compound  system  method  remark  result
reaction acac* + HI* → Hacac* + I* on Ru(0001)  Hacac: acetylacetone (enol), acac: acetylacetonate  optB88-vdW//rev-vdW-DF2  not checked against measurements  surface reaction energy ΔE, each adsorbate in its own cell -1.77 eV
AlN (wurtzite), Sr content 4.17% and Si content 4.17% of cation sites  relaxed lattice parameters and positions (zero stress), one Al₄₄Sr₂Si₂N₄₈ SQS, no configurational averaging  r²SCAN+rVV10  -  mean atomic charge of Al from Bader analysis 2.50 e; mean atomic charge of Sr from Bader analysis 1.40 e; mean atomic charge of Si from Bader analysis 3.15 e; mean atomic charge of N from Bader analysis -2.48 e
one Ag atom on suspended single-layer 1H-MoSe₂ with two adjacent Se2 double vacancies, each an empty column  at the transition state for crossing the sheet  r²SCAN+rVV10  -  absolute out-of-plane displacement from the sheet mid-plane 2.96 Å; Bader charge of Ag 0.39 e; atomic moment of silver by Hirshfeld analysis 0.00 μB; total magnetic moment 1 μB; shortest Ag–Se interatomic distance 2.48 Å; shortest Ag–Mo interatomic distance 2.94 Å
amorphous In-Ga-Zn oxide (In:Ga:Zn = 4:2:3)  O atom (bonded to 1 In and 3 Zn; 3.53 Å from the defect) at interstitial H (charge -1; as a hydroxyl; nearest metals In at 2.6 Å, In at 2.7 Å, In at 2.8 Å, In at 2.8 Å and Zn at 3.1 Å)  HSE06 on r²SCAN geometries  such values missed their lab check; a learned potential made the glass; it may ionize in a larger cell; metals trap two of the electrons, and in HSE06 such forms are almost never as stable as charge +1; includes a lasting rearrangement of the glass  oxygen-17 quadrupolar coupling C_Q 3.13 MHz
cyclo[CH2CH2CH2CH2CH2] adsorbed on Mo(111)  -  rev-vdW-DF2  this method missed its lab check on binding energies  harmonic free energy of adsorption at 10 Pa and 200 °C 0.57 eV; harmonic free energy of adsorption at 10 Pa and 300 °C 0.80 eV; harmonic free energy of adsorption at 10 Pa and 400 °C 1.02 eV
gaseous AlH2(NH2)  name: amidodihydridoaluminium  r²SCAN-D4//ωB97X-D3(BJ)  not checked against measurements; the ion is at best metastable  adiabatic electron affinity (EA_a) 0.00 eV; negative-ion vertical detachment energy 0.61 eV
Si(111):H (1 H per top Si)  etch step (*Si)GeH2Cl + HCl(g) → *SiH + GeH2Cl2(g) (HCl breaking the last Ge-Si back bond), 1.15 nm² surface cell  HSE06-D3(BJ)//r²SCAN+rVV10 with a CCSD(T) cluster correction  r2SCAN+rVV10 missed its lab check on barriers  barrier height ΔE‡ above the adsorbed pre-reaction complex 2.12 eV; TS energy relative to isolated reactants 1.88 eV; transition-state energy relative to the adsorbed products 2.21 eV
β-Si₃N₄  Ag_Si, charge-state-specific ground-state geometry  r²SCAN  the supercell may bias an open shell's anisotropy; not checked against measurements  dE_f/dε_∥ ((001) biaxial strain, tension positive, charge state -2, EF = E_VBM) -330 meV/%; minimum ∂E_form/∂ε over orientations, uniaxial tension along [100] with lateral relaxation, charge state -2, Fermi level at Ev -156 meV/%; max. dE_f/dε over orientations (uniaxial stress ∥ [100], tensile ε > 0, q = -2, EF = E_VBM) -15 meV/%